Calculated properties

PBE0-D3(BJ)//ωB97X-D3(BJ) predicts that gaseous Si3H8 (name: trisilane) (remark: not checked against measurements; the ion is at best metastable) has an electron affinity E(optimized neutral) − E(optimized anion) of 0.00 eV and an anion vertical electron detachment energy (VEDE) of 0.95 eV.
r2SCAN predicts that an In atom (bonded to 5 O; to 4 O without the defect; 2.75 Å from the defect) at interstitial H (charge +1; as a hydroxyl; nearest metals In at 2.7 Å, In at 2.8 Å, In at 2.9 Å, In at 3.0 Å and In at 3.1 Å) in amorphous In-Ga-Zn oxide (In:Ga:Zn = 4:1:1) (remark: such values missed their lab check, which had only other elements; a learned potential made the glass; includes a lasting rearrangement of the glass) has a ¹¹⁵In quadrupolar coupling constant C_Q of 164 MHz and an electric field gradient asymmetry parameter of 0.46.
PBE0-D3(BJ)//ωB97X-D3(BJ) predicts that the gas-phase dissociative ionization e⁻ + Ni(C2H4)(CO)2 → Ni(C2H4)(CO)⁺ + CO + 2 e⁻ (remark: not checked against measurements; the double hybrid and the other functionals disagree) has a thermodynamic threshold energy at 0 K of 8.65 eV.
r²SCAN-D4//ωB97X-D3(BJ) predicts that the gas-phase ion-pair dissociation e⁻ + CrO$_2$Br → CrO$_2$⁺ + Br⁻ + e⁻ (remark: not checked against measurements) has a thermodynamic threshold energy at 0 K of 9.67 eV.
TASK on r²SCAN geometries predicts that hexagonal SiC (4H, P6₃mc) with 3.0×10²¹ Ge atoms/cm³ occupying 6.25% of the C positions (periodic array of neutral dopants, site beside 4 Si (hexagonal), at the undoped r2SCAN lattice, site symmetry 3m, no spin-orbit coupling) (remark: not checked against measurements; another form is close in energy, and other methods may prefer it) has a conduction band velocity renormalization v/v$_{undoped}$ at the nominal Fermi level for one electron per dopant (corrected for Brillouin-zone folding) of 0.93, a retained spectral weight (unfolded conduction band, at the level for 1 electron/dopant) of 76 %, a Ge-projected weight of the conduction band at the E$_F$ expected for one electron per dopant of 5.3 % and a projected weight of the undoped conduction band on the atom to be replaced, at the level one electron per dopant would reach of 1.5 %.
r²SCAN-D4//ωB97X-D3(BJ) gives gaseous Ta(NMe2)4 (name: tetrakis(dimethylamido)tantalum) (remark: not checked against measurements) an IE_v of 4.93 eV and an IE_ad of 4.18 eV.
PBEsol ΔSCF on HSE06 geometries predicts that a Hf atom (bonded to 7 O at 2.04 to 2.38 Å; 2.9 Å from the defect's centre; 3.2 Å into the amorphous HfO2 from the interface) at an O vacancy (charge +2; 1.7 Å into the amorphous HfO2 from the interface) in a stack of amorphous HfO$_2$ film on amorphous Al$_2$O$_3$ (remark: atoms' shifts narrowly missed their lab check; one small model of the interface; includes a wider rearrangement of the stack; the frozen core made Hf's shifts 21% too large in test molecules) has a Hf 4f BE shift (reference: mean peak position inside the amorphous HfO$_2$, defect absent) of 0.63 eV, an initial-state contribution to the Hf 4f core-level shift relative to the mean line position inside defect-free amorphous HfO$_2$ of 0.63 eV and a final-state term in ΔE$_B$(Hf 4f), taking the interior mean of the defect-free amorphous HfO$_2$ as zero of 0.00 eV.
B2GP-PLYP-D3(BJ)//ωB97X-D3(BJ) gives the gas-phase dissociative electron attachment e⁻ + SiH(OEt)2 → Si(OEt)2⁻ + H (remark: not checked against measurements) a thermodynamic threshold energy at 0 K of 1.97 eV.
r2SCAN predicts that interstitial Zn ($\mathrm{Zn_{i}}$) in wurtzite GaN (charge +2) has an interatomic separation r(Zn-N) for the 3 N atoms closest to Zn of 2.00 Å, a harmonic zinc–nitrogen stretch constant for the 3 closest nitrogen atoms of 7.2 eV/Å², an interatomic separation r(Zn-Ga) for the 3 Ga atoms closest to Zn of 2.38 Å, a harmonic zinc–gallium stretch constant for the 3 closest gallium atoms of 7.4 eV/Å², a zinc–gallium separation for the 4th to 6th closest neighbouring gallium atoms of 2.52 Å and a radial spring constant between zinc and the 4th to 6th closest gallium atoms of 5.4 eV/Å².
ωB97M-V//ωB97X-D3(BJ) gives the gas-phase dissociation AlBr3(thf)⁺ → AlBr2(thf) + Br⁺ (thf: tetrahydrofuran) (remark: not checked against measurements) a ΔE$_{diss}$(0 K) of 7.15 eV.
HSE06 band edges on the r²SCAN+rVV10 line-up predicts that the short-circuited TaN(111)/wz-GaN(0001)/TaN(111) heterostructure with each electrode terminated by its N plane (8 cation planes thick, rock-salt TaN strained to fit the film, abrupt single-domain model) (remark: this method missed its lab check; an electrode reconstructed; in GaN, electron barriers came out too high and hole barriers too low) has a conduction-band offset from the electrode Fermi level (P away from the interface) of 1.53 eV, a Schottky barrier for electrons Φ$_{Bn}$ (P toward the contact) of 1.21 eV, a p-type SBH (polarization away from the interface) of 1.73 eV and a hole barrier height for polarization directed toward the interface of 2.06 eV.
HSE06 on r²SCAN geometries predicts that a Zn atom (bonded to 4 O at 1.92 to 2.10 Å) in a-InGaZnO$_4$ at a low density of 4.75 g/cm³ (defect-free, quenched sample 1) (remark: such values missed their lab check; a learned potential made the glass) has a ⁶⁷Zn NMR quadrupolar coupling parameter C_Q of 23.4 MHz.
optB88-vdW//rev-vdW-DF2 gives the elementary step CH$_3$CH* → CH$_2$CH* + H* on the Ru/Si-terminated (110) surface of RuSi in the CsCl structure type (remark: the same calculation in rev-vdW-DF2 missed its lab check) an activation energy from the adsorbed reactant of 0.47 eV.
HSE06-D3(BJ)//r²SCAN+rVV10 gives the reaction Cl* + H* → HCl(g) (recombinative desorption) at two bonded surface atoms (Si-Cl and Ge-H) on Si(110) with H termination away from the reaction site (1.25 nm² cell) (remark: not checked against measurements) a reaction energy to the separated products of 2.66 eV, a reaction energy to the adsorbed products, before desorption of 2.33 eV and an energy of desorption of the gaseous product of 0.33 eV.
transition-state theory on rev-vdW-DF2//r²SCAN+rVV10 predicts that tetrakis(tert-butoxo)hafnium adsorbed on a full inhibitor layer of bis(dimethylamino)dimethylsilane (bound by SiMe2(NMe2)2 → SiC4H12N* + C2H6N*; 1.3 per nm²) on clean W(110) (1.48 nm² cell, gas at 10 Pa) (remark: not checked against measurements; with estimated vibrations) has a log10(equilibrium coverage) of the molecularly adsorbed species at 250 °C, as a fraction of sites and with reactions neglected of -10.6.
transition-state theory on r²SCAN+rVV10 predicts that the reaction [C4H7O2]* + HfCp(NMe2)3 → NMe2* + [C4H7O2]Hf(C5H5)(NMe2)2* (HfCp(NMe2)3 = (cyclopentadienyl)tris(dimethylamido)hafnium) at a full inhibitor layer of butanoic acid (bound by nPrCOOH → C4H7O2* + ½ H2; 6.3 per nm²), less one molecule per cell, on clean Ru(0001) (1.57 nm² cell, gas at 10 Pa) (remark: not checked against measurements; a structure isn't fully relaxed; a surface atom is drawn up, over an unknown barrier; from a constrained structure, not a true saddle; the final products' energy is unknown; with estimated vibrations) has a log₁₀ of the net reaction rate per surface site (s⁻¹) at 150 °C, side reactions ignored of -78.5, a log₁₀ of the net reaction rate per surface site (s⁻¹) at 250 °C, side reactions ignored of -64.8 and a log₁₀ of the net reaction rate per surface site (s⁻¹) at 350 °C, side reactions ignored of -55.5.
LC-ωPBE-D3(BJ)/SMD//B3LYP-D4 with no outer waters predicts that the reaction [CeF(H2O)7]²⁺(aq) + F⁻(aq) ⇌ [CeF2(H2O)6]⁺(aq) + H2O (remark: the same calculation in ωB97M-V/SMD missed its lab check; the method's mean absolute error on like measurements is 8.8 log units) has a log stability constant (log₁₀ K) at 25 °C of 14.5.
RPBE//r²SCAN+rVV10 gives the reaction O-AlMe(OiPr)* + NH3 → O-Al(NH2)(OiPr)* + CH4 (co-reactant's ligand exchange; following O-H* + AlMe2(OiPr) → O-AlMe(OiPr)* + CH4; the grafted Al is bonded to one O and one OH of the surface) on α-cristobalite SiO$_2$(101) with single silanols (one OH per surface Si) at 4.9 per nm² (1.63 nm² cell) (remark: r2SCAN+rVV10 missed its lab check on barriers) an activation energy from the adsorbed state of 1.70 eV, a ΔE$_{TS}$ with reactants at infinite separation as reference of 1.02 eV and an energy barrier of the reverse surface reaction, from adsorbed products of 1.57 eV.
CCSD(T)//PBE0-D3(BJ) gives the gas-phase reaction Ti(OEt)4 + H2S → Ti(OEt)3(SH) + EtOH (remark: not checked against measurements) a ΔH(298 K) of reaction of 32.2 kJ/mol.
HSE06 gives interstitial F neighboring interstitial O ($\mathrm{F_{i}}$–$\mathrm{O_{i}}$) in 4H-SiC (4H polytype, charge 0, spin 1/2, about Cs symmetry, nucleus: C with 1 O at 1.40 Å and 3 Si at 1.84 to 2.22 Å, with the most spin) (remark: this charge is never the stable one) a ¹³C isotropic hyperfine parameter a$_{iso}$ of 110 MHz, an axial component b of the carbon-13 hyperfine tensor (A∥ = a + 2b) of 65.3 MHz, a Voronoi atomic spin population ρ of 0.623 electrons, a s contribution to the site's PAW-sphere spin magnetisation of 0.027 electrons and a p-orbital spin population in the atom's PAW sphere of 0.351 electrons.
ωB97M-V//ωB97X-D3(BJ) predicts that the gas-phase dissociative ionization e⁻ + GeF4(OMe2) → GeF3(OMe2)⁺ + F + 2 e⁻ (remark: not checked against measurements) has a thermodynamic threshold energy at 0 K of 12.22 eV.
PBE0-D3(BJ)/SMD//B3LYP-D4 predicts that the wet chemical oxidation of the Ga-P bond in GaP (cluster model GaCl$_2$(H$_2$O)-PH$_2$) by aqueous Br$_2$ (3 further explicit waters, etchant at 1 mol/L, multistep oxidation) (remark: this method missed its lab check; includes the metal's uptake of water; the metal may hold too few waters) has a ΔG of the reactant complex vs. separated reactants (25 °C) of -9.8 kJ/mol, a Gibbs energy of the first transition state relative to the separated reactants (P-Br forms and Br-Br breaks, 25 °C) of 11.9 kJ/mol, a Gibbs energy of the intermediate relative to the separated reactants (with the bond whole and no new group other than water on the metal after the oxidant has split, 25 °C) of -148.3 kJ/mol and a G$_{rel}$ of the product complex (25 °C, reference: infinitely separated reactants) of -239.7 kJ/mol.
r²SCAN+rVV10 predicts that centrosymmetric orthorhombic (Pbcn) HfO$_2$ with La dopants on 3.12% and Ta dopants on 3.12% of the metal sites (stress-free, one quasi-random Hf30LaTaO64 cell) (remark: not checked against measurements) has a calculated energy gap (counting any defect levels) of 4.7 eV.
r²SCAN+rVV10 predicts that an individual Co atom on the (110) surface of Nb (remark: functionals disagree on its spin) has a shortest adatom–Nb bond length at the global-minimum site of 2.47 Å, a height above the topmost atom of the clean surface at the most stable adsorption site of 1.75 Å, a q$_{Bader}$ at the most stable adsorption site of -0.52 e and a magnitude of the Hirshfeld atomic spin population N↑ − N↓ of the adatom at the minimum-energy site of 1.79 Bohr magnetons.